Calculated properties

| compound | space group | system | theory | remark | result |
|---|---|---|---|---|---|
| decomposition of chemisorbed or physisorbed HfF2 to surface-bound HfF and F on Hf/N-terminated HfN(100) | - | - | rev-vdW-DF2 | this method missed its lab check | activation energy from the adsorbed reactant 1.78 eV |
| a-InGaZnO4 (low density, 5.53 g/cc) | - | O atom (neighbours Ga at 1.82 Å (which has 4 O), Ga at 1.86 Å (4 O), Zn at 2.02 Å (4 O); 2.41 Å from the defect) at an O vacancy (charge +2; the missing O was bonded to 3 Ga and 1 Zn; nearest metals Ga at 2.1 Å, Zn at 2.3 Å, Ga at 2.4 Å, Ga at 2.4 Å and Ga at 3.1 Å), 1 eV broadening, energy scale calibrated to ZnO's measured peak | r2SCAN with a full core hole | such values missed their lab check; a learned potential made the glass | O K-edge absorption onset at a cross section of 0.25 Mb 532.55 eV; centre of gravity of the oxygen K-edge X-ray absorption spectrum over 528–548 eV 538.47 eV; photon energy hν of the single maximum in the O K-edge photoabsorption cross-section 535.2 eV |
| Al2O3 on (0001) GaN | - | Ga vacancy (charge +3; 6.1 Å into the GaN from the interface at the Ga face (0001) of GaN; nearest its centre are N at 0.7 Å, N at 1.6 Å and N at 1.7 Å) in a stack | PBEsol on HSE06 geometries | atoms' shifts narrowly missed their lab check; one small model of the interface; the glass has partly ordered; atoms move off their sites | initial-state Ga 2p BE shift due to the defect for the atom with the lower of 2 distinct values 3.5 Å from its center 1.69 eV; mean initial-state Ga 2p core-level shift (CLS) in binding energy due to the defect for 2 atoms at 3.5 Å from its centre (higher in value of 2 inequivalent sets there) 1.77 eV; defect-induced initial-state N 1s core-level shift for one atom 3.6 Å from the defect center 1.39 eV |
| hexagonal close-packed Ti | - | diffusion of titanium-site niobium via titanium vacancies, path: the lowest for long-range travel within one plane | RPBE | - | diffusion barrier 0.47 eV |
| 4H-SiC | P63mc | P on C's site next to P on Si's site, 4H polytype, charge 0, Cs symmetry, local vibrational mode: the highest of 3, mostly of atoms other than the defect's P, in a phonon gap | RPBE at r2SCAN's lattice | its lab check passed, but had no case like this | ν_harm 713 cm-1 |
| gas-phase ligand exchange via proton transfer AlF3 + (CH3)3CNH2 → Al((CH3)3CNH)F2 + HF | - | - | ωB97X-D3(BJ) | - | ΔS_r(T = 298 K, P = 1 bar) -18.4 J/(mol K); ΔZPE of reaction -7.6 kJ mol⁻¹ |
| ligand-exchange reaction (COD)Pt(CH3)2 + SiCl4 → (COD)Pt(CH3)Cl + SiCl3CH3 in the gas phase | - | cod: 1,5-cyclooctadiene | ωB97M-V//ωB97X-D3(BJ) | - | Eckart transmission coefficient for the highest-energy transition state at 100 °C 1; Eckart transmission coefficient for the highest-energy transition state at 200 °C 1; Eckart transmission coefficient for the highest-energy transition state at 300 °C 1; Eckart transmission coefficient for the highest-energy transition state at 400 °C 1 |
| perovskite (CaTiO3)_8 containing 1 Ti-site In and 1 O-site F | - | lowest arrangement found, stress-free, space group P1, pseudocubic axes a ≤ b ≤ c | DFT-PBEsol | the same calculation in r2SCAN+rVV10 missed its lab check; functionals disagree on how polar it is; the cell is polar, so this may be a frozen ferroelectric's response | frequency of the a-polarised soft phonon 89 cm-1; soft-mode frequency along the b axis 80 cm-1; frequency of the soft mode polarized along c 89 cm-1; soft-mode fraction of the ionic dielectric constant along a 0.28; fraction of the b-axis ionic permittivity due to the soft mode 0.38; relative contribution of the soft mode to the lattice dielectric constant along c 0.12 |
| ordered Hf0.5Zr0.5O2 | Pc, No. 7 | gallium-scandium pair (GaHf–ScHf), polar orthorhombic phase, Hf and Zr in alternate (001) planes, charge -1, spin 1/2, about C1 symmetry, nucleus: Hf with 7 O at 2.03 to 2.26 Å, 3.75 Å from the atom with the most spin | DD-PBE0 on HSE06 geometries | this charge is never the stable one; the isotropic part lacks core polarization | isotropic hyperfine coupling constant of ¹⁷⁷Hf -3.63 MHz; dipolar ¹⁷⁷Hf hyperfine coupling constant T (A∥ = a_iso + 2T) 0.11 MHz |
| H-abstraction step of adsorbed Mo((CH3)3CN)2(N(CH3)2)2 on Mo(321) at an Si areal density of 5.4 nm⁻², yielding Mo((CH3)3CN)2(CH3NCH2)(N(CH3)2)* and H* | - | 1.67 nm² cell | optB88-vdW//rev-vdW-DF2 | the same calculation in rev-vdW-DF2 missed its lab check on clean surfaces' barriers | activation energy from the adsorbed reactant 0.62 eV; transition-state energy relative to the gas-phase reactant -2.31 eV |
| otherwise H-covered Si(001)-2×1 | - | band of the rock of GeH3 bonded to Ge (2 modes per cell) at the reacting site after the step Ge2H6(g) → Ge2H5* + H* (at the two atoms of one dimer (bare Ge and bare Ge)), 2.4 nm² cell | r2SCAN+rVV10 | the product may have lower forms | weight of the assigned motion in the band 79 % |
| orthorhombic LuCu2 | Imma, No. 74 | - | LAK | not checked against measurements | (ρ₀λ)_a, constant mean free path 7.96 ×10⁻¹⁶ Ω m²; resistivity–mean free path product for transport along b, constant-λ approximation 13.7 ×10⁻¹⁶ Ω m²; c-axis ρ₀λ figure of merit in the constant-mean-free-path approximation 14.9 ×10⁻¹⁶ Ω m²; direction-averaged ρ₀λ product (constant mean free path approximation) 11.3 ×10⁻¹⁶ Ω m² |